DFT results

## O4PbZr (#88), vacancy on the oxygen sublattice (V_O)
r2SCAN with HSE06 band edges results
remark: further charges may be stable
charge-state transition level (+2/0) referenced to the VBM: 2.10 eV
charge-state transition level (+2/0) under the CBM: 0.88 eV

## CsAl(NH2)4 (P4/n), (001) surface, ending in 4 H over Cs, from the bulk band edges
HSE results
ionization potential: 4.96 eV